compound	space group	system	method	result
Ga2Al3	R-3m	-	GGA-PBEsol	resistivity times mean free path, ρλ (along c) 4.903 10⁻¹⁶ Ω m²
Y2Sc2CAs2	I4/mmm	on the lattice of Y2Sc2CSb2	rVV10	computed band gap 0.0 eV